DFT results

Crystal	Symmetry	Functional	Average volume per atom [Å³/atom]
GaSb	-	PBE	30.0
Hf2NbN3	Cmcm, orthorhombic	r2SCAN	11.3